With r²SCAN, we obtain for CeP2O7 [#19] a Ce 5d orbital occupancy per atom of 1.3, a centroid of the occupied Ce 5d PDOS (E_VBM = 0) of -3.57 eV, a Ce 4f orbital occupancy per atom of 0.8, a centroid of the occupied Ce 4f PDOS (E_VBM = 0) of -1.63 eV, a P 3p orbital occupancy per atom of 1.0 and a centroid of the occupied P 3p PDOS (E_VBM = 0) of -4.84 eV.

With r2SCAN+rVV10, we obtain for InAlS3 [#11] an In 5s orbital occupancy per atom of 0.9, a centroid of the occupied In 5s PDOS (E_VBM = 0) of -5.99 eV, an In 5p orbital occupancy per atom of 1.5, an Al 3p orbital occupancy per atom of 1.7, a S 3p orbital occupancy per atom of 4.7 and a centroid of the occupied S 3p PDOS (E_VBM = 0) of -2.25 eV.